Calculated properties

Pt3TiSi3Ge (Pm, No. 6)
functional: HSE12s
mean density of states in a window of roughly ±0.4 eV centred on EF: 0.370 states/eV per atom

Cu2Ni (P-3m1, No. 164), (0001)-oriented surface, 12.2 Å slab
functional: PET-OMat-S (machine-learned potential)
E_surf: 1.55 J/m^2

Ba2Pd3AuSn4 (P-4m2), neutral B interstitial, 30-atom cell
functional: HISS
mean density of states in a window of roughly ±0.4 eV centred on EF: 0.389 states/eV per atom

TaNb2Si5Ge (P1)
functional: PBEsol
V/N: 14.6 Å^3/atom

wurtzite-derived Mg2SbN3, (100)-oriented surface, 10.3 Å slab
functional: HSE06
EA: 2.84 eV

TaTi2Si6 (C222, No. 21), vanadium atom occupying a tantalum lattice site, 1/4 substitution
functional: rev-vdW-DF2
remark: doubtful: it includes the strain energy of another functional's geometry
energy of substitution: 0.24 eV

MoNb3Zr2N6 (Amm2, No. 38)
functional: PET-OMAD-S (machine-learned potential)
elastic-constant Debye temperature TD: 632.4 K

Fe6MnGe6 (P6/mmm, No. 191), (10-11)-oriented surface, 7.5 Å slab
functional: PBEsol
mean density of states in a window of roughly ±0.2 eV centred on EF: 0.935 states/eV per atom
spin polarisation near the Fermi level: -19.44 %
highest spin magnetic moment among all atomic sites: 3.349 μB

VMoS4, neutral vanadium-on-molybdenum antisite in a sheet, 36-site supercell
functional: N12
mean density of states in a window of roughly ±0.4 eV centred on EF: 0.579 states/eV per atom

BaI4 (P-1, No. 2), (100)-oriented surface, 23.0 Å slab
functional: HSE06
ionization energy: 6.64 eV

HfZrMnFe (F-43m), neutral Zr-on-Mn antisite, 32-atom cell
functional: PBEsol
mean density of states in a window of roughly ±0.4 eV centred on EF: 0.947 states/eV per atom
total magnetic moment per cell: 0.000 μB
highest spin magnetic moment among all atomic sites: 0.000 μB

Ni4Pt5Co (P4/mmm, No. 123), (110)-oriented surface, 7.6 Å slab
functional: SevenNet-0 (machine-learned potential)
E_surf: 2.04 J/m^2

InRh4NbMg2 (P4/mmm, No. 123)
functional: PBEsol+DMFT
largest paramagnetic-state d-shell local moment at long times: 0.069 μB
maximum short-time (τ = 0) d-shell moment: 1.696 μB

CdPb2S3 (Immm, No. 71), neutral cadmium-site vacancy, 30-site supercell
functional: PBEsol
calculated largest Eg near the Fermi energy: 0.491 eV
calculated electronic gap between occupied and empty levels: 0.000 eV

Ni2PtCo (P4/mmm, No. 123), neutral platinum-site vacancy, 32-site supercell
functional: r2SCAN+rVV10
mean density of states in a window of roughly ±0.4 eV centred on EF: 0.961 states/eV per atom
spin polarisation near the Fermi level: -71.96 %
total magnetic moment per cell: 32.42 μB
highest spin magnetic moment among all atomic sites: 2.183 μB

AlZnIr2 (Fm-3m, No. 225), (110)-oriented surface, 6.3 Å slab
functional: PBEsol
WF: 5.07 eV